First-principles data

CuAu-type CuInS<sub>2</sub>
functional: perturbation theory (r2SCAN)
electronic dielectric constant supplied to AMSET: 9.0

Ga<sub>4</sub>SnSb<sub>2</sub>Se in I-42m
functional: r2SCAN+rVV10
density: 5.44 g/cm^3
energy relative to competing phases: 47 meV/atom
cohesive energy per atom: 3.21 eV/atom

CaRh2O4 in Pnma
functional: r²SCAN
lattice thermal conductivity along the most conductive direction at room temperature (BTE, r2SCAN): 25.89 W m-1 K-1

Rb<sub>3</sub>ZrS<sub>3</sub> in C2/m
functional: r2SCAN+rVV10
shear modulus G: 7 GPa
Young's modulus (Y): 20 GPa

Hf2ZnSb3 in P-4m2
functional: r²SCAN
r2SCAN electron-phonon resistivity at room temperature in the lowest-resistivity direction: 31.27 micro-ohm cm

stoiberite (Cu<sub>5</sub>V<sub>2</sub>O<sub>10</sub>)
functional: derived from displacements and Berry phases for the dielectric response (r2SCAN+U)
lowest polar transverse optical phonon frequency ω<sub>TO</sub>: 35 cm^-1

Ti<sub>4</sub>Al<sub>5</sub> in I4/mmm, (301) slab
functional: r²SCAN
work function φ: 4.48 eV

Cs<sub>2</sub>HgGeTe<sub>4</sub> in I-42m
functional: r2SCAN+rVV10
remark: without LO-TO splitting
highest optical phonon frequency at Γ: 220 cm^-1

CoP2O6 in C2/c
functional: HSE06
calculated smallest direct band-gap energy E<sub>g</sub>,dir: 4.91 eV

Au<sub>3</sub>In<sub>2</sub> in P-3m1, (01-11) slab
functional: r2SCAN+rVV10
work function φ: 4.42 eV

Nb<sub>2</sub>Cr<sub>2</sub>C<sub>3</sub> in R-3m, no spin
functional: r²SCAN
incompressibility: 268 GPa

Nb<sub>3</sub>Pd in Pm-3n
functional: r²SCAN
fraction of the positive contribution to thermal expansion canceled by modes with negative Grüneisen parameters at room temperature (r2SCAN): 0.00 %
r2SCAN full-QHA average linear CTE at room temperature: 6.7 ppm/K
CTE-mismatch stress per kelvin on a Si substrate (r2SCAN CTE): 1.16 MPa/K

GaAl<sub>2</sub>Te<sub>3</sub> in C2/m
functional: r2SCAN+D4
lattice thermal conductivity along the a axis at room temperature from the Boltzmann transport equation with r2SCAN: 1.85 W m-1 K-1
b-axis lattice thermal conductivity at room temperature from the Boltzmann transport equation with r2SCAN: 12.72 W m-1 K-1
c-axis lattice thermal conductivity at room temperature from the Boltzmann transport equation with r2SCAN: 2.65 W m-1 K-1
four-phonon contribution to the total scattering rate of heat-carrying phonons at room temperature (BTE, r2SCAN): 9.0 %
phonon MFP at 50% of cumulative κ<sub>L</sub> at room temperature from the Boltzmann transport equation with r2SCAN: 64.3 nm
isotropic average of the lattice thermal conductivity tensor at room temperature without isotopic disorder (phonon Boltzmann equation, r2SCAN meta-GGA): 6.30 W m-1 K-1

CrTiO<sub>3</sub>(OH) in Pmc2<sub>1</sub>
functional: r2SCAN+U
maximum atomic magnetic moment μ<sub>max</sub>: 2.39 Bohr magnetons
magnetic polarization J: 0.00 T
FM stabilisation energy against the most favourable competing order: -6 meV per magnetic atom

Ba2Sc2O5 in Pbam
functional: a fit to the RPA's screening (on r2SCAN's bands)
screening wave vector: 1.39 Å⁻¹

MgHf<sub>2</sub>N<sub>3</sub> in Pnma
functional: r²SCAN
charge-current spin polarization P<sub>j</sub> (majority spin positive): 0.00 %
minimum plasma frequency over all directions: 4.07 eV
ħω_p (largest principal component): 6.11 eV
resistivity–mean free path product: 17.6 10⁻¹⁶ Ω m²
ρ × λ (best axis): 12.0 10⁻¹⁶ Ω m²
(ρλ)_max (worst axis): 23.9 10⁻¹⁶ Ω m²

Co<sub>5</sub>Rh in Cm
functional: GGA-PBEsol
V/N: 11.0 Å3/atom

TiNb3O6 in R-3
functional: G0W0 with spin-orbit coupling
calculated energy gap: 1.24 eV

BaY<sub>2</sub>PdO<sub>5</sub> in P4/mbm
functional: Boltzmann equation in r2SCAN
relative coherence contribution to the lattice thermal conductivity at room temperature (BTE, r2SCAN): 16.02 %
κ<sub>L</sub> anisotropy (max/min) at room temperature from the r²SCAN phonon BTE: 1.35
lattice thermal conductivity along the least conductive direction at room temperature (BTE, r2SCAN): 2.87 W m-1 K-1
average frequency-normalised phonon broadening at room temperature at the r2SCAN level: 3.2 %
isotropic average of the lattice thermal conductivity tensor at room temperature (Boltzmann transport, r2SCAN meta-GGA): 3.21 W m-1 K-1

Al<sub>2</sub>Te<sub>2</sub>Se in Cc
functional: r2SCAN+rVV10
density: 4.31 g/cm^3
energy relative to competing phases: 19 meV/atom
cohesive energy per atom: 3.71 eV/atom

Na2CdSn3O8 in R-3m
functional: HSE06
a-axis lattice thermal conductivity at room temperature (BTE, HSE06): 12.05 W m-1 K-1
HSE06 phonon thermal conductivity in the b direction at room temperature from Boltzmann transport theory: 12.05 W m-1 K-1
HSE06 κ<sub>ph</sub>(300 K) along the crystallographic c axis from the Peierls–Boltzmann equation: 9.96 W m-1 K-1
phonon MFP at 50% of cumulative κ<sub>L</sub> at room temperature from the HSE06 Boltzmann transport equation: 87.3 nm
Tr(κ<sub>L</sub>)/3 of the isotope-pure crystal at room temperature from the phonon Boltzmann equation with HSE06: 11.58 W m-1 K-1
4ph share of the total scattering rate of heat-carrying phonons at room temperature (HSE06 phonon BTE): 5.2 %

NbGa<sub>3</sub> in I4/mmm
functional: PBEsol with the coupling to phonons
electronic heat capacity coefficient γ<sub>el</sub>: 1.93 mJ/(mol K²)

Cs<sub>6</sub>ScS<sub>4</sub> in P6<sub>3</sub>mc
functional: r2SCAN+rVV10
incompressibility: 17 GPa

Li<sub>2</sub>MnCrO<sub>4</sub> in C2/c
functional: r²SCAN
density: 4.32 g/cm^3
energy relative to competing phases: 20 meV/atom
cohesive energy per atom: 4.95 eV/atom

inverse spinel NiFe<sub>2</sub>O<sub>4</sub> in Imma
functional: Boltzmann equation in r2SCAN+U
proportion of κ<sub>lat</sub> due to intermode phonon tunnelling at room temperature (Boltzmann transport, r²SCAN+U): 1.59 %
mean phonon Γ/ω at room temperature (r2SCAN+U BTE): 1.15 %

Ba<sub>2</sub>RuO<sub>5</sub> in I4mm
functional: r²SCAN
density: 5.43 g/cm^3
energy relative to competing phases: 106 meV/atom
cohesive energy per atom: 5.13 eV/atom

V<sub>6</sub>MoMn in R-3m
functional: r2SCAN, from the optical spectrum
plasma frequency of the conduction electrons: 4.40 eV

Ca<sub>2</sub>LaFe<sub>2</sub>GaO<sub>8</sub> in Pm
functional: r²SCAN
formation energy from the elements: -2.61 eV/atom

KBO2 in R-3c
functional: r²SCAN
formation energy from the elements: -2.47 eV/atom
experiment: formation enthalpy -994.96 kJ/mol, or -2.578 eV/atom (298 K)

Ba3Pd6Tl5 in Immm
functional: r²SCAN
formation energy from the elements: -0.51 eV/atom

Ag<sub>2</sub>HgGeTeS<sub>3</sub> in P1
functional: r2SCANh
high-frequency relative permittivity: 7.54
minimum optical phonon frequency at q = 0: 20 cm^-1
highest zone-centre phonon wavenumber with the longitudinal-optical (LO) correction: 385 cm^-1

protoenstatite (MgSiO<sub>3</sub>), (001) slab
functional: r²SCAN
surface formation energy: 1.29 J/m²